Computed values

## HfZrO4 (space group Pc), Al on Hf's site next to F on O's site, polar orthorhombic phase, Hf and Zr in alternate (001) planes, charge -1, spin 1/2, on the O site with 2 Hf and 1 Zr at a mean 2.11 Å, about C1 symmetry, nucleus: Zr with 7 O at 2.07 to 2.26 Å, 3.52 Å from the atom with the most spin
HSE results
remark: not checked against measurements
quadrupolar coupling constant of ⁹¹Zr: -29.4 MHz
η: 0.46

## amorphous 2:3:1 indium-gallium-zinc oxide, O atom (neighbours Ga at 1.86 Å (which has 4 O), In at 2.04 Å (5 O), In at 2.31 Å (5 O); 1.98 Å from the defect) at an O vacancy (charge +2; the missing O was bonded to 1 In and 2 Ga; nearest metals Ga at 2.2 Å, In at 2.2 Å, Ga at 2.8 Å, Zn at 3.0 Å and In at 3.1 Å)
r²SCAN with a full core hole results
remark: such values missed their lab check; a learned potential made the glass
O K-edge onset energy relative to that of the same atom in the defect-free cell: -0.50 eV
O K-edge NEXAFS centroid shift referenced to the same atom without the defect: -0.13 eV

## bare TiN(100), reaction SiH2Cl2 → SiH2Cl* + Cl* (dissociative adsorption), 1.16 nm² cell
rev-vdW-DF2//r²SCAN+rVV10 results
remark: r2SCAN+rVV10 missed its lab check on barriers; its electronic state is in doubt
E_a from the adsorbed state: 0.34 eV
transition-state energy relative to the separated reactants: -1.16 eV
reverse barrier height E_b,rev: 0.21 eV

## Al3Ni2 (space group P-3m1), vacancy-mediated Be diffusion, substitutional on the Al site, paired with V_Al
r²SCAN results
remark: this method missed its lab check; an upper bound
activation energy for diffusion with a frozen-in vacancy concentration: 1.10 eV

## a-SiO2 surface at a coverage of 4.1 OH/nm², band of the antisymmetric C-H stretch of CH3 bonded to C (2 modes per cell) at the reacting site after the step O-H* + O-Si(nPr)Cl2* → (O)2Si(nPr)Cl* + HCl (earlier: Si(nPr)Cl3 binds at O-H and loses Cl as HCl), cell area 1.5 nm²
rev-vdW-DF2 results
remark: such values missed their lab check in r2SCAN+rVV10; one small patch, and a learned potential made the glass; the product may have lower forms
intensity-weighted band centre (harmonic): 3010 cm-1

## amorphous InGaO_x (In/Ga = 2/1), O atom (neighbours Ga at 1.81 Å (which has 4 O), In at 2.13 Å (5 O), In at 2.15 Å (7 O); 2.25 Å from the defect) at an O vacancy (charge +2; the missing O was bonded to 2 In and 2 Ga; nearest metals Ga at 2.2 Å, In at 2.6 Å, In at 2.7 Å, Ga at 2.7 Å and Ga at 3.4 Å), convolved with a 1 eV broadening function, energies calibrated on the observed peak of ZnO
r²SCAN with a full core hole results
remark: such values missed their lab check; a learned potential made the glass
oxygen K-edge XAS onset (0.25 Mb cross-section threshold): 531.88 eV
center of gravity of the O K-edge absorption from 528 to 548 eV: 538.43 eV
photon energy of the 1st of 2 absorption maxima at the oxygen K edge: 533.5 eV
photon energy of O K-edge absorption peak 2 of 2: 537.1 eV

## initially bare anatase TiO2(001), after adsorbing 7.0 HCl per nm², 1.28 nm² cell
r²SCAN+rVV10 results
remark: a rebuilt layer, which a real surface needn't reach; from a provisional projection; the starting surface has a lower form
initial mean ICOHP of intact Ti–O backbonds, surface Ti later bonded to 1 added Cl: -4.77 eV
final-state average ICOHP of the unbroken back bonds to O of surface Ti atoms having 1 added Cl neighbors: -4.66 eV

## grain-boundary diffusion of Mg along the (11-22)[1-100] symmetric tilt boundary of hcp Ru
r²SCAN results
remark: this method missed its lab check
ΔE_seg (reference: most stable solute site in bulk Ru, negative = segregation favored): -0.47 eV

## ZnGaInO4 (space group P2/m), Li–Sn complex (Li_{Zn}–Sn_{Ga}), ordered-cation model, N↑ − N↓ equivalent to 1 μB at q = +1 and 0 μB at q = 0
DD-r²SCAN results
remark: such values missed their lab check
vertical emission energy for radiative electron capture at charge state +1: 1.87 eV
vertical hole photoionization energy of the defect in charge state +1: 2.21 eV

## ZrC (space group Fm-3m), diffusion of interstitial Pd
PBEsol on r²SCAN geometries results
remark: not checked against measurements
E_m (3D): 2.30 eV
solution energy at the highest saddle point, relative to bulk Pd: 8.03 eV
relative energy of the true interstitial configuration, referenced to the most stable configuration with the atom on a host site: 1.78 eV
migration barrier for purely interstitial diffusion, without occupying a host lattice site: 0.52 eV

## adsorbate-free Ta(110), reacted B2H6 (split into 2 × BH2 (on Ta) and 2 × H (on Ta)), areal coverage of 0.81 per square nanometer
r²SCAN on r²SCAN+rVV10 geometries results
remark: other products may be lower
WF after adsorption: 4.86 eV

## 3C-SiC (space group F-43m), interstitial Co (Co_{i}), defect charge +1, spin magnetic moment 2 μ_B
r²SCAN results
interatomic distance r between Co and its 4th–6th closest Si atoms: 2.37 Å
Co–Si stretching force constant for the 4th to 6th nearest Si atoms: 3.4 eV/Å²

## wurtzite AlN (space group P63mc), C–Ti complex (C_{N}–Ti_{Al}), charge -1, spin 1/2, about Cs symmetry, nucleus: Al with 4 N at 1.87 to 1.90 Å, 3.03 Å from the atom with the most spin, mean of 2 alike
HSE results
quadrupole coupling constant C_Q(²⁷Al): 1.38 MHz
η: 0.15
∫(ρ↑ − ρ↓) dV over the atom's Voronoi cell: 0.004 electrons
atomic s spin population ρ_s (PAW sphere): 0.002 electrons
spin-up minus spin-down p occupation in the atom's PAW sphere: 0.001 electrons
d contribution to the site's PAW-sphere spin magnetisation: 0.001 electrons

## wurtzite InN (space group P63mc), Si on N's site
DD-RSH-CAM results
remark: an unsure finite-size correction; a charge may not be stable; this method missed its lab check
ε(5+/4+) − E_v: 0.20 eV
E_c − ε(5+/4+): 0.48 eV

## monoclinic HfO2 (space group P21/c), In on Hf's site next to interstitial H, in its lowest form at each charge
HSE results
remark: the pair may not be bound; it may have changed its form; not checked against measurements
strain-induced shift in formation energy under -2% in-plane biaxial strain on (001), q = -2, E_F = E_VBM: 314 meV

## substitutional V on the Ta site in amorphous Ir45Ta55, avg. over sites
r²SCAN results
remark: a learned potential made the glass
Bader effective charge of V, positive for electron loss: 0.81 e
volume assigned to vanadium by Bader partitioning of the charge density: 10.4 Å³
atomic magnetic moment of V: 0.3 Bohr magnetons
distance between V and the closest atom: 2.57 Å